Simulation summary

crystal	symmetry	system	theory	remark	electron work function [eV]
Sc₃Zn₄Al₂	C2/m	(010)-oriented surface, 8.6 Å thick film	DFT-r2SCAN	-	4.3
HfRhAs	Pnma	(010)-oriented surface, 7.8 Å thick film	HSE12s	-	4.4
MgCoAs	Pnma	(010)-oriented surface, 5.9 Å thick film	DFT (LDA)	-	4.4
SrMgAg5	I-4m2	(100) surface, 10.8 Å film	DFT-PBEsol	-	4.0
MgPtIn	I4mm	(100)-oriented surface, 12.1 Å thick film	DFT-HSE06	-	4.0
V4Rh5	-	(100) film, about 8 Å thick ({110} on the underlying cubic axes), with Co for the outermost Rh	DFT-r2SCAN	doubtful	4.4
Cr4Fe	C2/m	(010) surface, 8.0 Å film	DFT-r2SCAN	doubtful	4.9
ordered YTe₀.₅S₀.₅	P6₃/mmc	(11-20)-oriented surface, 8.0 Å thick film	vdW-DF2	-	3.6
MoPd₂	R-3m	(0001)-oriented surface, 13.5 Å thick film	DFT-HSE06	-	4.1
Hf₂ZrNi	P4/mmm	(110)-oriented surface, 11.2 Å thick film	DFT-HSE06	-	3.7
NiAu5Cu6	Cmmm	(010) surface, 5.8 Å film	HISS	doubtful	4.7
Ti₂VMo₂	-	(0001) thin film, thickness ≈ 14 Å, indices referred to the ordered cell, Nb substituted for the outermost Ti	DFT-HSE06	-	3.5
CrAl₂	I4₁/amd	(001)-oriented surface, 11.5 Å thick film	DFT-HSE06	-	4.5
In₂Te	P-3m1	(0001)-oriented surface, 22.1 Å thick film	DFT-r2SCAN	-	3.7
Hf6ZrTi2	P6/mmm	(10-10) surface, 8.4 Å film	optB88-vdW	-	3.5
RuRhAlSi	F-43m	(110)-oriented surface, 8.3 Å thick film	HSE12s	-	4.9
TaTcIrAl	F-43m	(110)-oriented surface, 13.1 Å thick film	DFT-r2SCAN	-	4.7
Zr₂ZnSi	Amm2	(010)-oriented surface, 5.7 Å thick film	DFT-r2SCAN	-	3.9
Zr3Fe2Rh	-	(110) film, about 9 Å thick ({110} on the underlying cubic axes), with Ru for the outermost Fe	HSE12	doubtful	4.4
Ti₂Nb	I4/mmm	(001)-oriented surface, 8.7 Å thick film	DFT (LDA)	-	3.6
Nb3ReSe8	-	sheet	DFT-PBEsol	-	5.3
Ta₂W₂MoS₁₀	-	V_{Ta}× defect (site 1 of 2) in a sheet, 30-atom host supercell	DFT-HSE06	-	5.9
MgZrSn	-	(001) thin film, around 8 Å in thickness, indices relative to the ordered structure's axes	TM	-	4.2
PdAg₄Zn₅	P4/mmm	(110)-oriented surface, 8.8 Å thick film	DFT-r2SCAN	-	4.6
Sc₄Rh₂AuCu	R-3m	(10-10)-oriented surface, 6.6 Å thick film	DFT-HSE06	-	3.4
NbPd8	-	(100) film, about 8 Å thick ({110} on the underlying cubic axes), with Pt for the outermost Pd	DFT-r2SCAN	-	5.4
Co3GaAl2	P4/mmm	(110) surface, 6.0 Å film	DFT-r2SCAN	-	4.9
Hf2Nb2CN2	Imm2	(100) surface, 11.0 Å film	DFT-r2SCAN	-	3.0
WPt₅Zn₄	P4/mmm	(110)-oriented surface, 7.9 Å thick film	r2SCAN+rVV10	-	4.9
FeCo₃Ga₂	P4/mmm	(110)-oriented surface, 6.0 Å thick film	DFT-HSE06	doubtful	4.6
MgPt₂In	-	(100) thin film, ~8 Å thick ({110} of the parent tetragonal lattice), outermost In replaced by Cd	vdW-DF2	-	4.1
Ti₅Ge	Cmmm	(100)-oriented surface, 5.8 Å thick film	TM	-	4.0